Computed values

Sr$_{2}$AgO$_{2}$F (R$\bar{3}$m, rhombohedral), electron transport by r²SCAN + SOC -> S (900 K, doping 1e+18 cm⁻³) -620 μV K⁻¹, S (900 K, doping 1e+19 cm⁻³) -423 μV K⁻¹, S (900 K, doping 1e+20 cm⁻³) -233 μV K⁻¹, S (900 K, doping 1e+21 cm⁻³) -94 μV K⁻¹
In3GaP4 (P-43m) by r²SCAN -> dE_g/dT at room temperature -0.34 meV/K, band gap ZPR -75 meV, band gap renormalization at room temperature -141 meV, ΔE$_{g}$ (0 K → 300 K) -66 meV, orientationally averaged clamped-ion permittivity 9.70
SrZrO$_{3}$ (Pnma, orthorhombic) by r²SCAN -> mean static relative permittivity ε$_{s}$ 34.6, mean polar optical phonon energy 73 meV, average phonon energy ⟨ħω⟩ 37 meV; vs measured: static permittivity = 38 (ceramic, 293 K)
NaBNH$_{5}$ (Pbca, orthorhombic) by r²SCAN+rVV10 -> Na phonon band center 161 cm-1, B phonon band center 643 cm-1, N phonon band center 533 cm-1, H phonon band center 1476 cm-1
LiCrS$_{2}$ (P$\bar{3}$m1, trigonal), at 300 K by r²SCAN -> median speed of the phonons responsible for heat conduction along the easiest heat-flow direction 3.0 km/s, median lifetime of the phonons responsible for heat conduction along the easiest heat-flow direction 6.6 ps
HoB$_{2}$C$_{2}$ (P4/mbm, tetragonal) by r²SCAN -> Drude plasma energy 5.3 eV, rms Fermi velocity 0.80 ×10⁶ m/s, logarithmic average phonon frequency ω$_{log}$ 36 meV, Allen–Dynes root-mean-square phonon frequency ω$_{2}$ 54 meV, product λ⟨ω²⟩ of electron-phonon coupling strength and mean-square phonon energy 1500 meV², phonon energy at which the cumulative electron-phonon coupling λ(ω) reaches half its total 34 meV
BaCaMgTe3 (Cmcm) by r²SCAN + SOC -> intrinsic a-axis conductivity normalised by the relaxation time τ at 900 K 0.00022 ×10¹⁸ per Ω m s, intrinsic electrical conductivity in the b direction divided by the relaxation time at 900 K 0.00013 ×10¹⁸ per Ω m s, intrinsic c-axis conductivity per unit relaxation time (σ$_{c}$/τ) at T = 900 K 0.00013 ×10¹⁸ per Ω m s
zinc blende ZnSe by r²SCAN -> phonon contribution to the Helmholtz free energy (T = 50 K) 28 meV per atom, phonon contribution to the Helmholtz free energy (T = 100 K) 23 meV per atom, phonon contribution to the Helmholtz free energy (T = 200 K) 2 meV per atom, phonon contribution to the Helmholtz free energy (T = 298 K) -30 meV per atom, phonon contribution to the Helmholtz free energy (T = 600 K) -172 meV per atom, phonon contribution to the Helmholtz free energy (T = 1000 K) -420 meV per atom
SrMg$_{2}$As$_{2}$ (P$\bar{3}$m1, trigonal), at 300 K by r²SCAN+rVV10 -> percentage ratio of third-order to harmonic forces under classical thermal sampling 18, percent of heat-carrying phonon scattering due to four-phonon processes 8, coherences' conductivity κ$_{C}$ as a percentage of total lattice thermal conductivity 1
Mg$_{2}$GaO$_{2}$(BO$_{3}$) (Pbam, orthorhombic) by r²SCAN -> fixed-lattice el-ph contribution to dE_g/dT at room temperature -0.71 meV/K, fixed-lattice el-ph contribution to ΔE$_{g}$(ZPR) -650 meV, constant-volume vibrational band-gap renormalisation at room temperature -752 meV
BaSrAs4 (Pm) by r²SCAN+rVV10 -> Ba phonon band center 93 cm-1, Sr phonon band center 116 cm-1, As phonon band center 139 cm-1
fergusonite LaNbO$_{4}$ (C2/c, monoclinic), electron transport by HSE06 + SOC -> S (600 K, doping 1e+18 cm⁻³) -718 μV K⁻¹, S (600 K, doping 1e+19 cm⁻³) -520 μV K⁻¹, S (600 K, doping 1e+20 cm⁻³) -327 μV K⁻¹, S (600 K, doping 1e+21 cm⁻³) -157 μV K⁻¹
SrZrSi$_{3}$O$_{9}$ (P$\bar{6}$c2, hexagonal), holes in the valence band by r²SCAN + SOC -> S (600 K, doping 1e+18 cm⁻³) 768 μV K⁻¹, S (600 K, doping 1e+19 cm⁻³) 569 μV K⁻¹, S (600 K, doping 1e+20 cm⁻³) 371 μV K⁻¹, S (600 K, doping 1e+21 cm⁻³) 174 μV K⁻¹
Sb$_{2}$OTe$_{2}$ (C2/m, monoclinic), electron transport by r²SCAN + SOC (remark: The undoped crystal's own electrons and holes change the coefficient by 10 μV/K or more up to 10¹⁹ per cm³ at 300 K, up to 10²⁰ at 600 K and up to 10²⁰ at 900 K, and the second set's often at heavier doping and lower temperature too. Those values hang on the gap, and on giving electrons and holes the same relaxation time. r2SCAN usually makes a gap too narrow. HSE06 gives these bands a gap of 0.35 eV) -> S (600 K, doping 1e+18 cm⁻³) -105 μV K⁻¹, S (600 K, doping 1e+19 cm⁻³) -139 μV K⁻¹, S (600 K, doping 1e+20 cm⁻³) -172 μV K⁻¹, S (600 K, doping 1e+21 cm⁻³) -23 μV K⁻¹
Tb$_{2}$Co$_{2}$I (P6$_{3}$/mmc, hexagonal) by r²SCAN -> maximum phonon frequency 286 cm-1, phonon band center 123 cm-1, T$_{D}$ derived from the average phonon frequency 235 K, widest phononic band gap 0 cm-1, zero-point energy 22.8 meV per atom, c$_{V}$(298 K) 0.214 J/(g K)
Na2S2O8 (P-1), electrons by r²SCAN + SOC (remark: The electrons are so heavy that they may hop rather than move in bands, which the calculation assumes) -> S (300 K, doping 1e+18 cm⁻³) -772 μV K⁻¹, S (300 K, doping 1e+19 cm⁻³) -573 μV K⁻¹, S (300 K, doping 1e+20 cm⁻³) -375 μV K⁻¹, S (300 K, doping 1e+21 cm⁻³) -176 μV K⁻¹